DFT results

P substituting for Al at the Σ3 (112)[1-10] symmetric tilt grain boundary in RuAl with the CsCl structure, on an Al site at a distance of 1.4 Å from the grain boundary plane, 1 solute atom per 0.87 nm² of boundary by r²SCAN (remark: not checked against measurements; the host has moments that may be an artifact) → impurity segregation energy with respect to a substitutional lattice site in bulk RuAl (negative if bound) 0.06 eV